Task: estimate the r2SCAN+rVV10 result for initially bare tetragonal SrTiO3(001), TiO2-ended, after replacing 2.5 O per nm² by 2 F each (1.21 nm² cell) (remark: from a provisional projection).
Answer: average F–Sr ICOHP of added F atoms bonded to 2 Sr and 2 Ti -0.60 eV, average ICOBI bond order of the F–Sr bonds of added F bonded to 2 Sr and 2 Ti 0.06, mean ICOHP(F–Ti) for added F with 2 Sr and 2 Ti neighbours -2.09 eV and average F–Ti bond order (ICOBI) for added F coordinated to 2 Sr and 2 Ti 0.23

Task: estimate the PBEsol ΔSCF on r2SCAN+rVV10 geometries result for a C atom (in C3H8N; bonded to 3 H and N) of reacted Hf(NEtMe)4 (split into C9H24HfN3 (on Mo and O) and C3H8N (on Mo)) on Mo(110), with half a layer of O in threefold hollows (2×1) (coverage 0.55 per nm²) (remark: its lab check passed, but had no case like this; other products may be lower).
Answer: C 1s binding energy (referenced to the Fermi level, calibrated to one measured line) 285.01 eV

Q: What does r2SCAN ΔSCF on r2SCAN+rVV10 geometries give for a C atom (in C6H17HfN2O; bonded to 3 H and N; one of 2 alike) of the adsorbed product of the step O-Hf(NEtMe)3* + H2O → O-Hf(NEtMe)2(OH)* + HNEtMe (earlier: Hf(NEtMe)4 binds at O-H and loses NEtMe as HNEtMe) on surface-hydroxylated m-ZrO₂(1̄11) (4.5 OH_br/nm²) (coverage 0.75 per nm²) (remark: its lab check passed, but had no case like this; the product may have lower forms)?
A: The C 1s core-level binding energy (CLBE, from the surface's pre-adsorption vacuum level, aligned to one measured peak) is 290.40 eV.

Task: estimate the rev-vdW-DF2 result for SiH₂I adsorbed on the Si-terminated Mo₃Si(110) surface pre-covered by 14.8 F nm⁻² (1.35 nm² cell) (remark: the surface itself rearranges; the layer rearranges into a lower form than its reference; the layer has a lower arrangement that the search missed; may include a further rebuilding of the surface).
Answer: q_Bader(ads) 0.01 e, ΔΦ_ads -0.37 eV and wavenumber of the stiffest harmonic adsorbate mode 2162 cm⁻¹

Q: What does LDA on r2SCAN+rVV10 geometries give for an unsupported 6-cation-layer Hf₀.₅Zr₀.₅O₂ (1̄11) slab cleaved from the monoclinic P21/c phase (Hf and Zr in alternate planes, with 2 H2O taken up on each face, doped with 2 Y for Hf and 1 O vacancy per 44 Å² cell, dopants in the middle layers) (remark: not checked against measurements)?
A: The solution energy with chemical potentials set by bixbyite-type Y₂O₃ and m-HfO₂ is 0.649 eV per Y.

Task: estimate the DFT-PBEsol result for the band of the Si-O stretch of O bonded to Hf and Si (one mode per cell) at the reacting site after the step O-H* + SiMe3(NMe2) → O-SiMe3* + HNMe2 on OH-terminated amorphous HfO₂ (6.7 OH nm⁻²) (1.2 nm² cell) (remark: one small patch, and a learned potential made the glass; the product may have lower forms).
Answer: d_avg of the bonds involved in the stretching mode 1.643 Å

Task: estimate the PBEsol on r2SCAN geometries result for Mg on Re's site in Re (P63/mmc) (remark: not checked against measurements).
Answer: Mg defect formation energy (reference: elemental bulk Mg) 1.62 eV

Q: What does rev-vdW-DF2//r2SCAN+rVV10 give for the etch reaction CuCl2(s) + CH3SH(g) → CuCl(SCH3)(g) + HCl(g) of CuCl₂ (bulk) (C2/m) (remark: only r2SCAN+rVV10 has a lab check's verdict)?
A: The ΔE_overall per atom removed is 1.29 eV.

Task: estimate the DD-PBE0 on HSE06 geometries result for a substitutional Au impurity adjacent to a Fe interstitial defect in c-Si (charge +1, spin 1, about Cs symmetry, nucleus: Si with 4 Si at 2.35 to 2.36 Å, 4.94 Å from the atom with the most spin) (remark: may be spin-contaminated; the isotropic part lacks core polarization).
Answer: ²⁹Si isotropic hf coupling (Axx + Ayy + Azz)/3 7.45 MHz and anisotropic ²⁹Si hyperfine constant b (A∥ = a + 2b) 1.26 MHz

Q: What does ωB97M-V/SMD//B3LYP-D4 with 12 explicit outer waters give for the aqueous equilibrium [Cu(H2O)4]⁺ + C9H6NO⁻ ⇌ [Cu(C9H6NO)(H2O)] + 3 H2O (ligand, in any protonation state: 8-hydroxyquinolinate) (remark: this method missed its lab check; the method's mean absolute error on like measurements is 2.5 log units)?
A: The log10 of the complex formation constant at 25 °C is 7.7 and the ΔrG⦵(25 °C) is -44.0 kJ/mol.

Task: estimate the TASK result for an O vacancy near the interface between monoclinic HfO₂(001) and amorphous SiO₂, HfO₂ on top (1.5 Å into the monoclinic HfO2 from interface 1) (remark: one site in one model; shallow levels aren't counted; the defect moves or rebonds away from this site; its rebonding leaves an atom further out short of a bond).
Answer: stable charge with the Fermi level at the CBM of monoclinic HfO₂ -2 e

Q: What does PBE0-D3(BJ)/SMD//B3LYP-D4 give for aqueous Si-Si bond oxidation by H₂O₂ with added HCl in the SiHF₂-SiH₃ cluster used to model silicon (3 further explicit waters, etchant at 1 mol/L, its parts already together, multistep oxidation) (remark: this method missed its lab check)?
A: The activation free energy at 25 °C (largest rise from the reactants or any earlier minimum) is 67.9 kJ/mol and the per-bond log10 TST rate (rate in s⁻¹) for 1 M preassociated etchant at T = 25 °C is 0.9.

Q: What does r2SCAN ΔSCF on r2SCAN+rVV10 geometries give for a surface Si atom (bonded to Si and 4 Ti, and to B of the adsorbate; 0.2 Å below the adsorbate-free surface's top heavy atom) beside intact adsorbed BMe3 on pristine C54 TiSi₂(001) (coverage 0.64 per nm²) (remark: its lab check passed, but had no case like this; the thin slab distorts; the surface is metastable, as it has a lower form; a bond of the surface opens)?
A: The Si 2p3/2 binding energy (referenced to the Fermi level, calibrated to one measured line) is 98.81 eV, the Si 2p3/2 core-level shift with respect to the substrate line is -0.17 eV, the initial-state contribution to the Si 2p3/2 core-level shift relative to the substrate peak is -0.12 eV and the final-state relaxation term in BE(Si 2p3/2) − BE(substrate Si 2p3/2) is -0.05 eV.

Task: estimate the ωB97M-V/C-PCM//B3LYP-D4 result for the aqueous cleavage of the Si-Si bond of Si(SiH3)(OH)2-SiH3 (a cluster model of silicon) by water (4 further explicit waters, in pure water, direct path with no adduct) (remark: this method missed its lab check).
Answer: activation free energy at 25 °C (largest rise from the reactants or any earlier minimum) 95.1 kJ/mol and lg(k/s⁻¹) per bond from Eyring theory in pure H2O at 25 °C -3.9

Q: What does r2SCAN with semicore states give for a Zn atom (bonded to 4 O at 1.88 to 1.96 Å) in a-In-Zn-O (cation ratio In:Zn = 1:2) (defect-free, quenched sample 4) (remark: such values missed their lab check; a learned potential made the glass)?
A: The ⁶⁷Zn quadrupole coupling C_Q (eQV_zz/h) is 19.6 MHz.

Task: estimate the RPBE result for an individual S atom on the (100) surface of Rh (remark: not checked against measurements).
Answer: adsorption energy relative to the free atom (negative = bound) -5.519 eV